First-principles data

We ran DFT (r2SCAN) on orthorhombic Mn2Pd2H (Cmce) and found that its highest magnetic moment on any atom is 3.76 Bohr magnetons, its volume magnetization μ_0M is 0.00 T, its absolute value of the spin polarization at E_F is 0.00 % and its energy advantage of parallel spin alignment over the best alternative arrangement is -69.6 meV per magnetic atom.

We ran hybrid DFT (HSE06) on TiGeO3 (R-3) and found that its theoretical E_g^dir is 2.40 eV.

When Cs5KAsI3 (C2/m) is calculated with DFT (r2SCAN), the ρ is 3.66 g/cm³, the energy above the lowest-energy combination of other phases is 20 meV per atom and the E_coh per atom is 2.32 eV atom⁻¹.

We ran DFT (r2SCAN) on Cs4WS5 (P21/m) and found that its volume per atom is 42.1 A^3/atom.

We ran r2SCAN+rVV10 on ZrW2O7 (P21) and found that its ρ is 7.94 g/cm³, its energy above the lowest-energy combination of other phases is 53 meV per atom, its E_coh per atom is 6.95 eV atom⁻¹ and its density of states at the Fermi energy is 0.07 per eV per atom.

When tetragonal ZrSe4 (P4/nbm) is calculated with r2SCAN+rVV10, the net spin moment is 0.00 μ_B/atom.

We ran DFT (r2SCAN) on cubic Lu3CdN (Pm-3m) and found that its net spin moment is 0.00 μ_B/atom.

When Zr2Ta2Mn3 (P3m1) is calculated with DFT (r2SCAN), the formation enthalpy is -0.01 eV atom⁻¹.

When tetragonal Mg4VO5 (I4/m) is calculated with DFT (r2SCAN), the ρ is 4.01 g/cm³, the energy above the lowest-energy combination of other phases is 24 meV per atom and the E_coh per atom is 5.38 eV atom⁻¹.

We ran DFT (r2SCAN) on the (20-21) facet of hexagonal FeNi7 (P-6m2) and found that its γ_surf is 2.30 J/m2.

We ran DFT (r2SCAN) on K3BN2 (P21/c) (no spin) and found that its formation enthalpy is -0.57 eV atom⁻¹.

We ran DFT (r2SCAN) on monoclinic Hf5TiN5 (C2/m) and found that its volume per atom is 12.2 A^3/atom.